Calculated properties

When Zr3SnO8 [Immm] is calculated with r2SCAN+rVV10 (remark: doubtful: it includes the strain energy of another functional's geometry), the formation energy referenced to the P42/mnm phases of SnO₂ and ZrO₂ is 19.79 meV per atom.